Q: What does HSE06 give for orthorhombic MgZn4S4Se (Imm2, No. 44)?
A: The unit-cell parameter a is 3.907 Å, the lattice parameter b is 3.908 Å, the c is 27.66 Å, the volumetric mass density is 3.877 g/cm³, the mean NN distance is 2.379 Å and the minimum atomic pair distance r_min is 2.361 Å.

Task: estimate the rev-vdW-DF2 result for Re substituting for Ge in Ge2As2Te5 (P-3m1) (12.5% Re).
Answer: unit-cell parameter a 4.147 Å, c 16.40 Å, avg. dopant–NN distance (6 neighbors) 2.708 Å and lattice volume change on a per-atom basis -1.775 %

Q: What does r2SCAN give for orthorhombic Co3Si (Pmmn, No. 59)?
A: The unit-cell parameter a is 4.010 Å, the lattice parameter b is 4.880 Å, the c is 4.314 Å, the volumetric mass density is 8.060 g/cm³, the mean NN distance is 2.420 Å and the minimum atomic pair distance r_min is 2.419 Å.

Q: What does r2SCAN give for orthorhombic Hf2WIrO8 (Cmm2, No. 35)?
A: The unit-cell parameter a is 6.785 Å, the lattice parameter b is 6.806 Å and the c is 6.150 Å.

Task: estimate the r2SCAN result for a strontium-for-barium substitution (site 1 of 2) in trigonal Ba3Hf2InO9 (P-3m1, No. 164) (on 1 of 6 sublattice sites).
Answer: unit-cell parameter a 5.912 Å, c 7.276 Å, avg. dopant–NN distance (12 neighbors) 2.940 Å and lattice volume change on a per-atom basis -1.033 %

Q: What does PBEsol give for a (100) film of Tc2P3 (about 10 Å thick)?
A: The unit-cell parameter a is 3.069 Å, the lattice parameter b is 8.928 Å, the mean NN distance is 2.347 Å and the height difference Δz between the highest and lowest atoms is 8.744 Å.

Q: What does r2SCAN give for a cadmium-for-aluminum substitution (10-fold site) in orthorhombic LaAl (Cmcm, No. 63) (on 1 of 16 sublattice sites)?
A: The unit-cell parameter a is 9.485 Å, the lattice parameter b is 7.799 Å, the c is 5.781 Å, the avg. dopant–NN distance (2 neighbors) is 2.831 Å and the lattice volume change on a per-atom basis is 0.558 %.

Task: estimate the r2SCAN result for a sulfur-for-selenium substitution (4-fold site) in Chevrel-phase Mo6BiSe8 (on 1 of 16 sublattice sites) (remark: doubtful: the cells may differ in a second way, such as a distortion that only some of them made, so their differences needn't come from the stated change).
Answer: unit-cell parameter a 9.648 Å, c 11.81 Å, avg. dopant–NN distance (4 neighbors) 2.500 Å and lattice volume change on a per-atom basis 0.560 %

Task: estimate the HSE06 result for tetragonal Sr2SbBr (I41/amd, No. 141).
Answer: unit-cell parameter a 6.550 Å, c 13.74 Å, volumetric mass density 4.248 g/cm³, mean NN distance 3.250 Å and minimum atomic pair distance r_min 3.239 Å

Task: estimate the r2SCAN result for a bismuth-for-manganese substitution in orthorhombic MgMnHfSe4 (Imma, No. 74) (on 1 of 4 sublattice sites).
Answer: unit-cell parameter a 7.967 Å, lattice parameter b 7.801 Å, c 11.32 Å, avg. dopant–NN distance (6 neighbors) 2.889 Å and lattice volume change on a per-atom basis 2.179 %

Task: estimate the r2SCAN result for rhombohedral Ti2NbMo3N6 (R3, No. 146).
Answer: unit-cell parameter a 4.960 Å and c 16.87 Å

Q: What does r2SCAN give for a gold-for-platinum substitution in tetragonal Y4PtIn3 (P4/mmm, No. 123) (on 1 of 4 sublattice sites)?
A: The unit-cell parameter a is 3.565 Å, the c is 15.94 Å, the avg. dopant–NN distance (8 neighbors) is 3.060 Å and the lattice volume change on a per-atom basis is 0.630 %.

Task: estimate the PBEsol result for Chevrel phase CeMo6S8.
Answer: unit-cell parameter a 8.945 Å and c 11.37 Å

Task: estimate the r2SCAN result for a tungsten-for-scandium substitution in tetragonal ScZrRh2 (P4/mmm, No. 123) (on 1 of 8 sublattice sites).
Answer: unit-cell parameter a 4.473 Å, c 3.398 Å, avg. dopant–NN distance (8 neighbors) 2.859 Å and lattice volume change on a per-atom basis -0.959 %

Task: estimate the HSE06 result for an antimony-for-selenium substitution (3-fold site) in monoclinic Cs2BaCd2Se4 (C2/m, No. 12) (on 1 of 12 sublattice sites).
Answer: unit-cell parameter a 17.54 Å, lattice parameter b 4.572 Å, c 8.767 Å, avg. dopant–NN distance (3 neighbors) 2.902 Å and lattice volume change on a per-atom basis 1.256 %

Task: estimate the r2SCAN result for an indium-for-antimony substitution in chalcostibite CuSbS2 (on 1 of 8 sublattice sites).
Answer: unit-cell parameter a 6.134 Å, lattice parameter b 3.799 Å, c 14.34 Å, avg. dopant–NN distance (3 neighbors) 2.523 Å and lattice volume change on a per-atom basis -0.572 %

Q: What does HSE06 give for tetragonal BaZrO3 (I4/mcm, No. 140)?
A: The unit-cell parameter a is 5.927 Å and the c is 8.386 Å.

Task: estimate the PBEsol result for orthorhombic Au12In3Sb (Fmm2, No. 42) (remark: doubtful: the k-mesh, or the interpolation on it, may be too coarse).
Answer: unit-cell parameter a 9.439 Å, lattice parameter b 12.07 Å and c 10.20 Å

Q: What does r2SCAN give for a zirconium-for-titanium substitution (site 2 of 3) in triclinic Na2Ti6O13 (P-1, No. 2) (on 1 of 12 sublattice sites)?
A: The unit-cell parameter a is 3.746 Å, the lattice parameter b is 7.787 Å, the c is 9.256 Å, the avg. dopant–NN distance (6 neighbors) is 2.101 Å and the lattice volume change on a per-atom basis is 1.308 %.

Task: estimate the HSE06 result for a ruthenium-for-titanium substitution in triclinic MnTiVSe4 (P1, No. 1) (on 1 of 4 sublattice sites).
Answer: unit-cell parameter a 3.615 Å, lattice parameter b 6.304 Å, c 7.121 Å, avg. dopant–NN distance (6 neighbors) 2.557 Å and lattice volume change on a per-atom basis -1.703 %

Task: estimate the r2SCAN result for monoclinic LaTl2P2S7 (C2/m, No. 12).
Answer: unit-cell parameter a 20.82 Å, lattice parameter b 6.687 Å and c 9.671 Å

Task: estimate the r2SCAN result for As substituting for S in CoAl2S4 (I41/amd) (1 in 16) (remark: not the ground state).
Answer: unit-cell parameter a 7.049 Å, c 10.05 Å, avg. dopant–NN distance (4 neighbors) 2.478 Å and lattice volume change on a per-atom basis 0.790 %

Task: estimate the PBEsol result for a cobalt-for-iron substitution (site 3 of 3) in orthorhombic Fe5Ga3 (Cmmm, No. 65) (on 1 of 20 sublattice sites).
Answer: unit-cell parameter a 6.641 Å, lattice parameter b 7.541 Å, c 3.759 Å, avg. dopant–NN distance (12 neighbors) 2.556 Å and lattice volume change on a per-atom basis -0.645 %

Q: What does r2SCAN give for a cobalt-for-arsenic substitution in tetragonal Rh2Ni2AsP (P4mm, No. 99) (on 1 of 4 sublattice sites)?
A: The unit-cell parameter a is 3.514 Å, the c is 6.028 Å, the avg. dopant–NN distance (9 neighbors) is 2.477 Å and the lattice volume change on a per-atom basis is -0.567 %.